Relaxed structures from a DFT study of Be on Ga's site next to Si on Ga's site in Ga2O3 (C2/m)

They can include metastable forms and reference structures, such as a clean host or a free molecule. Learned potentials proposed many of the starting structures, and made any amorphous part.

A periodic cell (BeGa66O102Si), relaxed in r2SCAN:
170
Lattice="-3.3555 -4.5596 -11.2827 -1.3864 -12.1589 5.6413 -10.8701 6.0794 -5.6413" pbc="T T T"
Ga -13.531 -1.518 -15.258
Ga -13.559 1.521 -15.264
O -13.044 -4.561 -13.468
O -13.055 -1.512 -13.486
O -13.081 1.514 -13.496
Ga -10.189 -2.999 -12.93
Ga -10.198 0.084 -12.94
O -9.2 -4.535 -12.662
O -9.213 -1.45 -12.653
Ga -13.393 -6.075 -12.295
Ga -13.388 -3.038 -12.314
Ga -13.418 0 -12.33
O -5.403 -4.556 -11.66
O -11.519 -6.078 -11.589
O -11.521 -3.017 -11.628
O -11.518 0.031 -11.635
O -13.558 -7.608 -10.866
O -7.456 -6.086 -10.93
O -13.563 -4.572 -10.895
O -7.46 -3.026 -10.93
O -13.57 -1.509 -10.916
Ga -5.57 -6.085 -10.251
Ga -11.681 -10.635 -10.232
Ga -5.583 -3.037 -10.243
Ga -11.682 -1.558 -10.219
Ga -11.678 1.474 -10.213
Ga -11.697 -7.546 -10.118
Ga -11.699 -4.62 -10.115
O -9.777 -7.613 -9.908
O -3.66 -6.084 -9.92
O -9.771 -4.57 -9.916
O -9.772 -1.531 -9.902
O -9.768 1.504 -9.934
Ga -8.772 -9.119 -9.627
Ga -8.794 -6.09 -9.61
Ga -8.787 -3.055 -9.612
Ga -8.783 -0.015 -9.607
O -11.969 3.048 -9.153
O -12.017 -12.135 -9.072
O -5.902 -7.609 -9.087
O -5.927 -4.565 -9.087
O -5.928 -1.51 -9.081
O -12.029 -0.031 -9.064
O -12.028 -3.06 -9.048
O -11.991 -9.105 -8.895
O -11.973 -6.096 -8.913
O -8.391 -12.113 -7.84
O -8.333 -9.103 -7.845
O -8.318 -6.116 -7.841
O -8.352 -3.083 -7.831
O -8.331 -0.023 -7.835
Ga -5.422 -10.643 -7.301
Si -11.554 -9.027 -7.304
Ga -5.451 -7.607 -7.304
Be -11.559 -6.099 -7.307
Ga -5.48 -4.566 -7.304
Ga -11.538 -3.177 -7.276
Ga -5.437 -1.512 -7.304
Ga -11.557 -0.06 -7.287
Ga -11.568 3.025 -7.346
O -10.713 -7.642 -7.059
O -4.437 -12.169 -7.003
O -10.681 -10.427 -7.046
O -4.435 -9.119 -7.013
O -4.462 -6.078 -7.017
O -10.644 -4.754 -7.015
O -4.471 -3.052 -7.024
O -10.586 -1.595 -6.999
O -10.586 1.494 -7.034
O -10.582 4.552 -7.024
Ga -8.686 -13.66 -6.696
Ga -8.659 -10.6 -6.68
Ga -8.725 -7.597 -6.685
Ga -8.753 -4.608 -6.686
Ga -2.553 -3.038 -6.72
Ga -8.678 -1.552 -6.675
Ga -8.672 1.502 -6.678
O -12.791 -9.087 -6.191
O -12.829 -6.092 -6.08
O -6.797 -13.659 -6.015
O -6.776 -10.63 -6.007
O -6.787 -7.608 -6
O -6.807 -4.574 -5.992
O -6.784 -1.529 -5.999
O -6.776 1.512 -6
O -8.858 -12.121 -5.296
O -8.848 -9.117 -5.29
O -8.845 -6.112 -5.28
O -2.671 -4.529 -5.289
O -8.847 -3.058 -5.267
O -2.659 -1.557 -5.31
O -8.834 -0.004 -5.273
O -8.833 3.044 -5.275
Ga -13.018 -7.548 -4.677
Ga -6.959 -12.147 -4.601
Ga -6.941 -9.105 -4.599
Ga -6.946 -6.076 -4.602
Ga -6.951 -3.049 -4.589
Ga -6.936 -0.005 -4.586
Ga -6.939 3.038 -4.593
O -5.065 -15.199 -4.28
O -5.054 -12.147 -4.283
O -5.035 -9.107 -4.274
O -11.137 -7.601 -4.269
O -5.028 -6.069 -4.272
O -5.029 -3.035 -4.278
O -5.017 -0.009 -4.279
O -11.155 1.515 -4.265
O -11.149 -4.547 -4.231
O -11.157 -1.518 -4.237
Ga -4.084 -13.674 -3.993
Ga -4.056 -10.632 -3.983
Ga -10.175 -9.131 -3.969
Ga -4.042 -7.591 -3.975
Ga -10.169 -6.072 -3.966
Ga -4.035 -4.55 -3.99
Ga -4.011 -1.524 -4.007
Ga -10.16 0 -3.959
Ga -10.158 -3.032 -3.94
O -7.3 -10.628 -3.437
O -7.298 -7.593 -3.435
O -7.303 -4.564 -3.416
O -7.297 -1.521 -3.423
O -7.283 1.528 -3.43
O -3.618 -13.694 -2.232
O -3.587 -10.619 -2.22
O -9.713 -9.135 -2.199
O -3.585 -7.593 -2.201
O -9.704 -6.077 -2.183
O -3.567 -4.555 -2.215
O -9.682 -3.041 -2.164
O -3.572 -1.517 -2.222
O -3.596 1.538 -2.211
Ga -6.813 -10.648 -1.661
Ga -6.829 -7.596 -1.662
Ga -6.849 -4.551 -1.632
Ga -6.842 -1.502 -1.638
O -5.81 -12.163 -1.381
O -5.838 -9.116 -1.373
O -5.844 -6.071 -1.362
O -11.965 -4.562 -1.357
O -5.846 -3.031 -1.372
Ga -3.841 -12.158 -1.088
Ga -3.929 -3.034 -1.058
Ga -3.935 0.005 -1.063
Ga -3.923 -9.12 -1.047
Ga -10.057 -7.608 -1.044
Ga -3.925 -6.076 -1.05
Ga -10.053 -4.557 -1.01
O -2.031 -9.127 -0.355
O -8.169 -7.601 -0.355
O -2.032 -6.092 -0.352
O -2.032 -3.045 -0.385
O -8.167 -4.562 -0.281
O -4.076 -10.651 0.342
O -4.092 -7.599 0.362
O -10.215 -6.061 0.398
O -4.085 -4.564 0.352
Ga -2.169 -10.657 0.988
Ga -2.193 -4.568 1.039
Ga -2.197 -7.611 1.052
O -6.414 -9.123 1.369
O -6.428 -6.071 1.386
Ga -5.41 -10.644 1.644
Ga -5.435 -7.597 1.651
O -2.536 -12.157 2.178
O -2.556 -9.131 2.199
O -2.553 -6.084 2.212
Ga -2.089 -12.161 3.958
Ga -2.088 -9.124 3.97
